First-principles data

monoclinic K2Na2WO5 in C2/m | r2SCAN+rVV10 | density ρ: 4.07 g/cm^3 | cohesive energy: 4.85 eV atom⁻¹
tetragonal BaAl2Te4 in I422 | r2SCAN meta-GGA | density ρ: 4.61 g/cm^3 | energy relative to competing phases: 9 meV atom⁻¹ | cohesive energy: 3.69 eV atom⁻¹
tetragonal Cs5GdO4 in I-4 | DFT (PBE) | density ρ: 5.14 g/cm^3 | energy relative to competing phases: 32 meV atom⁻¹ | cohesive energy: 3.56 eV atom⁻¹
Tl3CoCl5 in P2221 | r2SCAN+U+rVV10 | density ρ: 5.88 g/cm^3 | energy relative to competing phases: 36 meV atom⁻¹